At the ωB97M-V//ωB97X-D3(BJ) level, e + AlCl3(AsH3) → Cl + AlCl2(AsH3)+ + 2e (dissociative ionization, gas phase) (remark: not checked against measurements) shows a thermochemical threshold energy at 0 K of 11.48 eV.
According to B2GP-PLYP-D3(BJ)//ωB97X-D3(BJ), the gas-phase ion-pair formation e⁻ + ZnMe(dmae) → Zn(dmae)⁺ + CH3⁻ + e⁻ (dmae: 2-dimethylaminoethoxo) (remark: not checked against measurements) has a thermochemical threshold energy at 0 K of 9.70 eV.
According to B2GP-PLYP-D3(BJ)//ωB97X-D3(BJ), the gas-phase ion-pair formation e⁻ + ZrCl2(OtBu) → ZrCl(OtBu)⁺ + Cl⁻ + e⁻ (remark: not checked against measurements) has a thermochemical threshold energy at 0 K of 8.12 eV.
At the CCSD(T)//ωB97X-D3(BJ) level, the gas-phase dissociative electron attachment e⁻ + c-C4H7F → C4H7 (SMILES [CH]1CCC1) + F⁻ (parent molecule: fluorocyclobutane) (remark: not checked against measurements) shows a thermochemical threshold energy at 0 K of 1.62 eV.
At the ωB97M-V//ωB97X-D3(BJ) level, the gas-phase dissociative ionization e⁻ + Ge(OH)(dmamp) → Ge(dmamp) + OH⁺ + 2 e⁻ (dmamp: 1-dimethylamino-2-methyl-2-propoxo) (remark: not checked against measurements) shows a thermochemical threshold energy at 0 K of 17.45 eV.
According to B2GP-PLYP-D3(BJ)//ωB97X-D3(BJ), the gas-phase ion-pair formation e⁻ + Cu(acac)(N2) → Cu(acac)⁻ + N2⁺ + e⁻ (acac: acetylacetonato) (remark: not checked against measurements) has a thermochemical threshold energy at 0 K of 16.14 eV.
At the r2SCAN-D4//ωB97X-D3(BJ) level, the gas-phase dissociative electron attachment e⁻ + Rh(acac)(chd) → Rh(acac)⁻ + chd (acac: acetylacetonato, chd: 1,3-cyclohexadiene) (remark: not checked against measurements; a ground state's spin is unsure) shows a thermochemical threshold energy at 0 K of 2.73 eV.
According to PBE0-D3(BJ)//ωB97X-D3(BJ), the gas-phase dissociative electron attachment e⁻ + Si(CH2SiMe3)Cl3 → Si(CH2SiMe3)Cl2⁻ + Cl (remark: not checked against measurements) has a thermochemical threshold energy at 0 K of 2.59 eV.
At the ωB97M-V//ωB97X-D3(BJ) level, the gas-phase dissociative electron attachment e⁻ + AlH(tBu) → AlH + tBu⁻ (remark: not checked against measurements) shows a thermochemical threshold energy at 0 K of 1.41 eV.
At the ωB97M-V//ωB97X-D3(BJ) level, the gas-phase dissociative ionization e⁻ + SiMe3(OtBu) → SiMe3⁺ + OtBu + 2 e⁻ (remark: not checked against measurements) shows a thermochemical threshold energy at 0 K of 11.18 eV.
According to PBE0-D3(BJ)//ωB97X-D3(BJ), the gas-phase ion-pair formation e⁻ + CuCp(SMe2) → CuCp⁻ + Me2S⁺ + e⁻ (remark: not checked against measurements; a structure keeps a stray imaginary mode) has a thermochemical threshold energy at 0 K of 9.25 eV.
At the r2SCAN-D4//ωB97X-D3(BJ) level, e + AlHI → I + AlH+ + 2e (dissociative ionization, gas phase) (remark: not checked against measurements) shows a thermochemical threshold energy at 0 K of 10.57 eV.